Crystal & Space group & System & Functional & Remark & Result \\
\hline
the gas-phase insertion SiBr4 + SiH2 → SiH2BrSiBr3 & - & - & transition-state theory with Eckart tunneling on r2SCAN-D4//ωB97X-D3(BJ) & the same calculation in ωB97M-V missed its lab check on rates; overstated, as the saddle lies below the reactants; may be far slower at low pressure & log10 k at 100 °C (high-pressure limit, k in cm³ molecule⁻¹ s⁻¹) -9.8; log10 k at 200 °C (high-pressure limit, k in cm³ molecule⁻¹ s⁻¹) -10.4; log10 k at 300 °C (high-pressure limit, k in cm³ molecule⁻¹ s⁻¹) -10.9; log10 k at 400 °C (high-pressure limit, k in cm³ molecule⁻¹ s⁻¹) -11.2 \\
monoclinic (P21/c) Hf0.5Zr0.5O2 with Ce on 12.5% of the cation sites & - & clamped to the polar phase's (001) plane at -2% biaxial strain, in its own lowest orientation, one quasi-random Hf14Zr14Ce4O64 cell & r2SCAN meta-GGA & not checked against measurements; the monoclinic phase is strongly distorted & tr(ε^S)/3 (static, relative) 21.3; clamped static out-of-plane κ for the long axis along the film normal and the 2-fold axis in the film plane 18.9; mean high-frequency relative permittivity 4.95; ε$_{min}$^S (static, smallest principal value) 18.5; middle eigenvalue of the static dielectric tensor at fixed strain 20.1; largest principal static ε$_{r}$ at constant strain 25.4 \\
O_i defect in amorphous In-Zn oxide, cation ratio In:Zn = 1:2 & - & at a site where it rests at charge 0 as a peroxide ion, with O bonded to In at 2.23 Å, In at 2.32 Å, and O bonded to In at 2.19 Å, In at 2.29 Å, In at 2.41 Å, Fermi level at the conduction band minimum, against ½O2 & HISS & a learned potential made the glass; not checked against measurements, and a related check on crystals missed; a single hole may be bound too weakly; one site in one model & formation energy of the defect in the -1 charge state 0.00 eV \\
surface vacancy V_Al on Al-terminated Al$_{3}$Ti(001) (D0_22 structure) & - & unreconstructed surface, lowest-energy termination & RPBE + transition-state theory with r2SCAN vibrations & the same calculation in r2SCAN missed its lab check on pure metals' adatoms & log10 D of the defect itself, not weighted by its concentration, in cm²/s at 300 °C -4.3; common logarithm of the surface mass-transport product δD (cm³/s) in stoichiometric material at 100 °C -20.9; common logarithm of the surface mass-transport product δD (cm³/s) in stoichiometric material at 300 °C -16.8; common logarithm of the surface mass-transport product δD (cm³/s) in stoichiometric material at 400 °C -15.6 \\
HfI$_{4}$ on bare θ-TaN(0001) with an Ta outermost layer & - & 1.12 intact molecules per nm² & r2SCAN+rVV10 & partly dissociated, with a bond stretched by over 18%; the surface is metastable, as it has a lower form & surface deformation energy 0.24 eV; adsorbate strain energy (distortion/interaction analysis) 4.76 eV; interaction energy of the deformed adsorbate and surface -11.19 eV; nonlocal correlation contribution to the adsorption energy (dispersion) -1.34 eV; ΔE$_{ZPE}$ on adsorption 0.02 eV; highest-frequency harmonic mode of the adsorbate 211 cm^-1 \\
AlH$_{3}$F(a) → AlH$_{3}$(a) + F(a) on the Ru(0001) facet & - & - & harmonic transition-state theory on optB88-vdW//rev-vdW-DF2 & the same calculation in rev-vdW-DF2 missed its lab check on barriers & log10 k$_{fwd}$ (s⁻¹) at 200 °C -7.8; log10 k$_{fwd}$ (s⁻¹) at 300 °C -4.2; log10 k$_{fwd}$ (s⁻¹) at 400 °C -1.6; log10(k$_{rev}$/s⁻¹) at 300 °C, per site at unit coverages 11.6 \\
Mg and Hf co-doped wurtzite Al$_{0.75}$Sc$_{0.25}$N (2.08% and 2.08% of cation sites, respectively) & - & fully relaxed, single Al$_{34}$Sc$_{12}$HfMgN$_{48}$ SQS, single domain & r2SCAN meta-GGA & not checked against measurements & elastic tensor component C$_{11}$ 322 GPa; elastic tensor component C$_{12}$ 144 GPa; elastic tensor component C$_{13}$ 127 GPa; elastic tensor component C$_{33}$ 244 GPa; elastic tensor component C$_{44}$ 103 GPa \\
abstraction reaction TiF$_{4}$ + CH$_{3}$ → TiF$_{3}$ + CH$_{3}$F in the gas phase & - & - & transition-state theory with Eckart tunneling on ωB97M-V//ωB97X-D3(BJ) & not checked against measurements & log10 k at 100 °C (high-pressure limit, k in cm³ molecule⁻¹ s⁻¹) -28.3; log10 k at 200 °C (high-pressure limit, k in cm³ molecule⁻¹ s⁻¹) -24.9; log10 k at 300 °C (high-pressure limit, k in cm³ molecule⁻¹ s⁻¹) -22.7; log10 k at 400 °C (high-pressure limit, k in cm³ molecule⁻¹ s⁻¹) -21.1 \\
amorphous InGaZnO4 & - & Ga atom (bonded to 4 O; 2.85 Å from the defect) at an O vacancy holding one H (charge +1; as H on metal; the missing O was bonded to 2 Ga and 1 Zn; nearest metals Ga at 1.8 Å, Zn at 2.0 Å, Ga at 2.8 Å, Zn at 3.2 Å and In at 3.3 Å) & r2SCAN meta-GGA & such values missed their lab check; a learned potential made the glass & ⁷¹Ga quadrupolar coupling constant C_Q -23.8 MHz; asymmetry η$_{Q}$ of the quadrupole coupling tensor 0.58 \\
vacuum-separated HfO$_{2}$ (100) slab containing 4 cation planes and constructed from the non-centrosymmetric orthorhombic structure (space group Pca2_1) & - & bare slab, in-plane cell relaxed, areas taken before relaxation, polar axis [001] & r2SCAN+rVV10 & not checked against measurements; the film left that phase as it relaxed, and what it became depends on the search & mean d(M–O_2c) at the surface 1.97 angstrom; mean Bader charge q$_{B}$ of μ_2-O at the surface -1.23 e; mean d(M–O_4c) at the surface 2.20 angstrom; mean Bader charge q$_{B}$ of μ_4-O at the surface -1.36 e \\
AlHI2 adsorbed on Al-terminated γ-TiAl(110) & - & - & optB88-vdW//rev-vdW-DF2 & the same calculation in rev-vdW-DF2 missed its lab check on binding energies & harmonic free energy of adsorption at 10 Pa and 200 °C -0.87 eV; harmonic free energy of adsorption at 10 Pa and 300 °C -0.60 eV; harmonic free energy of adsorption at 10 Pa and 400 °C -0.32 eV \\
K2SrIn7 & Cmcm & r2SCAN structure, axes a < b < c & r2SCAN+SOC & - & ballistic conductance per unit area across the (111) plane 0.184 ×10¹⁵ S/m² \\